{"compound": "O3-type CrNaS2", "system": "-2% biaxial strain in the (0001) plane", "method": "MACE-MPA-0 (machine-learned potential)", "remark": "without LO-TO splitting", "ω_max(Γ) [1/cm]": 309}
{"compound": "AlLiO2", "space_group": "#166", "method": "DFT (LDA)", "frequency of the lowest Γ-point optical mode (negative values denote imaginary frequencies) [1/cm]": -246.0, "one-third of the trace of the high-frequency dielectric tensor": 3.030, "directionally averaged long-wavelength refractive index": 1.741, "signed birefringence (nε − nω)": -0.078, "measured": "AlLiO2 (phase not stated): refractive index 1.624 (at 589 nm, in the basal plane)"}
{"compound": "IrRu", "space_group": "#187", "system": "-2% biaxial strain in the (0001) plane", "method": "r2SCAN+rVV10", "V/N [Å³ per atom]": 13.4}
{"compound": "WS3", "space_group": "Pm-3m", "method": "PET-MAD-S 1.6 (machine-learned potential)", "enthalpy of formation [eV atom⁻¹]": -0.09}
{"compound": "TaScSr2O6", "space_group": "#123", "method": "DFT-PBE", "remark": "doubtful: it includes the strain energy of another functional's geometry", "enthalpy of formation [eV atom⁻¹]": -3.14}
{"compound": "In4PAs3", "space_group": "P3m1", "method": "DFT (LDA)", "incompressibility [GPa]": 62}
{"compound": "V2WMoS8", "space_group": "P-6m2", "system": "-1.5% biaxial strain in the (0001) plane", "method": "DFT (LDA)", "remark": "doubtful", "V/N [Å³ per atom]": 15.9}
{"compound": "NaInO", "space_group": "#123", "method": "revPBE", "density of electronic states g(E) within roughly 0.4 eV on either side of the Fermi level [states/eV per atom]": 0.241, "highest zone-center phonon frequency of the computed cell [1/cm]": 300.0}
{"compound": "TaZr3C4", "space_group": "#166", "method": "DFT-PBEsol", "density of electronic states g(E) within roughly 0.2 eV on either side of the Fermi level [states/eV per atom]": 0.249}
{"compound": "Co3MgO4", "space_group": "#6", "method": "PET-OMat-S (machine-learned potential)", "V/N [Å³ per atom]": 12.3}
{"compound": "HfZrTiN3", "space_group": "P3m1", "method": "SevenNet-0 (machine-learned potential)", "single-crystal elastic constant C44 [GPa]": 146.3, "VRH Poisson's ratio": 0.325, "isotropic aggregate VP [km s⁻¹]": 6.813, "transverse wave speed cT in a polycrystalline solid [km s⁻¹]": 3.466, "θD from the mean sound velocity [K]": 516.8}
{"compound": "GaInNAs", "space_group": "#160", "method": "DFT-PBE", "enthalpy of formation [eV atom⁻¹]": -0.06}
{"compound": "rock-salt PbSe", "system": "-2% biaxial strain in the (001) plane", "method": "DFT-r2SCAN", "D_calc [g cm⁻³]": 8.391, "average nearest-neighbor distance ⟨dNN⟩ [Å]": 3.023, "shortest Pb–neighbor distance in the first coordination shell [Å]": 3.023, "maximum first-shell bond length around lead [Å]": 3.098, "strain along the (001) plane normal [%]": 0.412, "measured": "unstrained PbSe (clausthalite, Fm-3m): density 8.269 g/cm³ (X-ray)"}
{"compound": "CuPt-ordered InGaSb2", "space_group": "R3m", "method": "DFT-PBEsol", "V/N [Å³ per atom]": 31.6}
{"compound": "BaSbCl", "space_group": "#9", "system": "+1% uniaxial strain along [010]", "method": "WC", "remark": "doubtful: the gap is so narrow that the bands may be crossed or inverted", "calculated direct gap Eg,dir [eV]": 0.246}
{"compound": "GaPbMn6C2", "space_group": "#123", "method": "WC", "density of electronic states g(E) within roughly 0.2 eV on either side of the Fermi level [states/eV per atom]": 0.861, "spin polarisation of the electronic states near the Fermi level [%]": -25.81, "maximum atom-resolved spin moment [μ_B]": 2.565}
{"compound": "Ba2MnVSb4", "space_group": "I-4m2", "system": "+3% biaxial strain in the (001) plane", "method": "MACE-MPA-0 (machine-learned potential)", "remark": "not the ground state", "V/N [Å³ per atom]": 31.6}
{"compound": "marcasite-type RuP2", "system": "at 12 GPa", "method": "DFT-PBEsol", "calculated band-gap energy [eV]": 0.34, "measured": "RuP2 (Pnnm) at ambient pressure: optical gap 1.0 eV (298 K, approximate, sintered sample, diffuse reflectance)"}
{"compound": "GaAlNP", "space_group": "P3m1", "method": "MACE-MPA-0+D3(BJ) (machine-learned potential)", "V/N [Å³ per atom]": 15.3}
{"compound": "ZrAl2BaO6", "space_group": "#121", "method": "DFT-PBEsol", "V/N [Å³ per atom]": 10.6}
{"compound": "CdMnS2", "space_group": "P-3m1", "method": "DFT-PBE", "remark": "not the ground state", "incompressibility [GPa]": 76}
{"compound": "Ge2As2Te5", "space_group": "#164", "system": "+3% uniaxial strain along [11-20]", "method": "GW (G₀W₀@PBE)", "calculated direct gap Eg,dir [eV]": 0.361}
{"compound": "Ti2HfBa3O9", "space_group": "#8", "system": "-1.5% biaxial strain in the (001) plane", "method": "DFT-PBEsol", "unit cell dimension a [Å]": 9.758, "b [Å]": 5.625, "lattice parameter c [Å]": 7.063, "D_calc [g cm⁻³]": 7.112, "average nearest-neighbor distance ⟨dNN⟩ [Å]": 2.145, "shortest Ba–neighbor distance in the first coordination shell [Å]": 2.813}
{"compound": "Nb2Ti2HfN5", "space_group": "#160", "system": "+2% uniaxial strain along [0001]", "method": "DFT-PBE", "V/N [Å³ per atom]": 10.6}